[PBEsol+DMFT] strontium calcium iron oxide Sr3CaFe4O12 in Amm2, K dopant on a Sr site (K_Sr) (site 3 of 3), 1 in 6: largest screened d-shell local moment in the paramagnetic phase = 3.539 μB, maximum equal-time d-shell moment = 3.727 μB
[r²SCAN] InSnBi intermetallic in F-43m, (110) surface, 7.8 Å film: N(E) within ~0.2 eV of EF = 0.367 states/eV per atom
[r²SCAN] pseudolyonsite (Cu3V2O8), Ta dopant on a vanadium site (Ta_V), 1 in 4 (remark: not the ground state): lattice parameter along the a axis = 6.257 angstrom, b = 8.024 angstrom, cell parameter along the c axis = 6.500 angstrom, average nearest-neighbor distance at the 4-coordinate dopant site = 1.858 angstrom, ΔV/V (per-atom volumes) = 2.694 %
[HSE] Sc2ZrGa2 intermetallic, (101)-cut slab, about 12 Å thick (on the ordered crystal's own axes), with In for the outermost Ga: computed electronic band gap = 0.00 eV
[HSE12s] TiBr2I in Amm2: computed max. energy gap near EF = 1.751 eV, computed HOMO-LUMO gap = 1.751 eV
[EAM (force field)] Co7Pd4Ni5 intermetallic in Pmm2: bulk elastic modulus = 162 GPa
[GGA-PBEsol] PdNi5 intermetallic in P-6m2 (remark: without LO-TO splitting): maximum zone-center phonon frequency (no LO-TO splitting) = 297 cm⁻¹
[HSE03] cesium copper fluoride CsCuF3 in I4/mcm: Voigt–Reuss–Hill shear modulus = 16.75 GPa, Young's modulus E in the Hill approximation = 42.01 GPa, C11 = 39.91 GPa, C12 = 9.05 GPa, C13 = 19.15 GPa, C33 = 119.7 GPa
[r²SCAN+rVV10] GeBi2Te4 in R-3m, Hg dopant on a Bi site (Hg_Bi), 1 in 8: ΔE_sub = 0.91 eV
[HSEsol] beryllium cadmium telluride BeCd3Te4 in I-42m, (100) surface, 12.5 Å film: CBM depth below vacuum = 4.53 eV
[AM05] CdMgHgZnS4 in C2 (remark: doubtful: it includes the strain energy of another functional's geometry): energy of mixing ΔE_mix (reference states: CdHg2ZnS4 and CdMg2ZnS4, both in space group C2) = -0.974 meV atom⁻¹
[r²SCAN] Ti4NiAl7 in Immm, (001) surface, 6.0 Å film: N(E) within ~0.2 eV of EF = 0.882 states/eV per atom
[GGA-PBEsol] In6AlP6Sb in R3m, neutral P vacancy (V_P) (site 3 of 6), 42-atom cell, from the pure elements (remark: doubtful: it relaxed to a cell whose proportions differ from the given one's by over 8%): E_f = 1.85 eV
[GGA-PBEsol] BaSrRh6Zn4 intermetallic in P6/mmm: aggregate shear-wave velocity VS = 2.435 km s⁻¹, θD from the mean sound velocity = 313.6 K
[HSE] NiAs-type TiS, Ru dopant on a Ti site (Ru_Ti), 1 in 18 (remark: doubtful: it includes the strain energy of another functional's geometry): ΔE_sub = 3.05 eV
[r²SCAN] cesium calcium fluoride Cs4CaF5 in I4/m, (001) surface, 4.5 Å film (remark: doubtful): N(E) within ~0.2 eV of EF = 0.308 states/eV per atom